Calculated properties

Task: estimate the PBE result for the (001) surface of BaCO3 (space group #62) (17.7 Å film) (remark: doubtful: it includes the strain energy of another functional's geometry).
Answer: surface energy γ 0.5 J/m2

Task: estimate the PET-OMAD-S (machine-learned potential) result for a two-dimensional structure of In2TeS.
Answer: formation energy from the elements -0.4 eV/atom

Task: estimate the PBE result for a Pd_Cu center in Be8Cu2MgCd (space group #115) (1 in 8).
Answer: unit-cell parameter a 4.449 angstrom, cell parameter along the c axis 6.309 angstrom, average nearest-neighbor distance at the 16-coordinate dopant site 2.645 angstrom and relative change in volume per atom 0.414 %

Q: What does PBEsol give for TaW3Si8 (space group Fmmm)?
A: The DOS near EF (about ±0.4 eV) is 0.231 states/eV per atom.